Formula	Symmetry	Theory	Remark	net magnetization [μB/atom]
CuNi	P-6m2	LDA (VWN)	doubtful	0.0